amorphous SiO2 with 4.1 OH per nm², reaction O-H* + HfCp(NMe2)3 → O-Hf(C5H5)(NMe2)2* + HNMe2 (HfCp(NMe2)3 = (cyclopentadienyl)tris(dimethylamido)hafnium) at a full inhibitor layer of (dimethylamino)trimethylsilane (bound by SiMe3(NMe2) + H* → SiC3H9* + C2H7N; 2.8 per nm²), less one molecule per cell,, 1.45 nm² cell by optB88-vdW//r2SCAN+rVV10 (remark: not checked against measurements; one patch of a glass that a learned potential made; the slab has a lower form) → transition-state energy (relative to the separated reactants) -0.82 eV, activation barrier (from the adsorbed state) 0.21 eV, shift of the transition-state energy by the inhibitor (inhibited less uninhibited surface, each at its best site) 1.09 eV, reaction energy (from the separated reactants to the adsorbed products) -1.24 eV, reaction energy (from the separated reactants to the separated products) -1.19 eV
W (110), bare, reaction [C2H3O2]* + Hf(NMe2)4 → NMe2* + [C2H3O2]Hf(NMe2)3* (Hf(NMe2)4 = tetrakis(dimethylamido)hafnium) at a full inhibitor layer of acetic acid (bound by AcOH → C2H3O2* + ½ H2; 7.4 per nm²), in-plane cell area 1.48 nm² by optB88-vdW//r2SCAN+rVV10 (remark: not checked against measurements; from a constrained structure, not a true saddle) → transition-state energy (relative to the separated reactants) 6.83 eV, activation barrier (from the adsorbed state) 7.61 eV
a-Al2O3 with a surface OH coverage of 7.2 per nm², reaction O-[C4H12NSi]* + MoCp2H2 → O-MoH(C5H5)2* + [C4H12NSi]H (MoCp2H2 = bis(cyclopentadienyl)dihydridomolybdenum) at a full inhibitor layer of bis(dimethylamino)dimethylsilane (bound by SiMe2(NMe2)2 + H* → SiC4H12N* + C2H7N; 1.8 per nm²), less one molecule per cell,, in-plane cell area 1.11 nm² by HSE06-D3(BJ)//r2SCAN+rVV10 (remark: not checked against measurements; from a constrained structure, not a true saddle; one patch of a glass that a learned potential made; the slab has a lower form) → transition-state energy (relative to the separated reactants) 2.19 eV, activation barrier (from the adsorbed state) 3.43 eV
amorphous Si3N4 with surface densities of 4.3 NH2 and 4.3 NH per nm², reaction N-H* + HfCp(NMe2)3 → N-Hf(C5H5)(NMe2)2* + HNMe2 (HfCp(NMe2)3 = (cyclopentadienyl)tris(dimethylamido)hafnium) at a full inhibitor layer of butanal (bound by butanal → C4H8O*; 0.9 per nm²), in-plane cell area 1.16 nm² by HSE06-D3(BJ)//r2SCAN+rVV10 (remark: not checked against measurements; its edge-sharing tetrahedra may be unusually reactive; one patch of a glass that a learned potential made; the slab has a lower form) → transition-state energy (relative to the separated reactants) -0.49 eV, activation barrier (from the adsorbed state) 0.79 eV, shift of the transition-state energy by the inhibitor (inhibited less uninhibited surface, each at its best site) 0.11 eV, reaction energy (from the separated reactants to the adsorbed products) -1.12 eV, reaction energy (from the separated reactants to the separated products) -0.95 eV
a-HfO2 with a surface OH coverage of 6.7 per nm², reaction O-H* + HfCp(NMe2)3 → O-Hf(C5H5)(NMe2)2* + HNMe2 (HfCp(NMe2)3 = (cyclopentadienyl)tris(dimethylamido)hafnium) at a full inhibitor layer of acetylacetone (enol) (bound by Hacac + OH* → C5H7O2* + H2O; 3.3 per nm²), less one molecule per cell,, in-plane cell area 1.19 nm² by optB88-vdW//r2SCAN+rVV10 (remark: not checked against measurements; a surface atom is drawn up, over an unknown barrier; an unconfirmed saddle; one patch of a glass that a learned potential made) → transition-state energy (relative to the separated reactants) 0.46 eV, activation barrier (from the adsorbed state) 1.43 eV, shift of the transition-state energy by the inhibitor (inhibited less uninhibited surface, each at its best site) 2.19 eV
bare Ru(0001), reaction Hf(NMe2)4 → C8H23HfN4* + H* (by C-H scission; Hf(NMe2)4 = tetrakis(dimethylamido)hafnium) at a full inhibitor layer of butanethiol (bound by BuSH → C4H9S* + ½ H2; 5.7 per nm²), 1.57 nm² cell by r2SCAN+rVV10 (remark: not checked against measurements; a surface atom is drawn up, over an unknown barrier; from a constrained structure, not a true saddle) → transition-state energy (relative to the separated reactants) 4.46 eV, activation barrier (from the adsorbed state) 5.04 eV, shift of the transition-state energy by the inhibitor (inhibited less uninhibited surface, each at its best site) 8.03 eV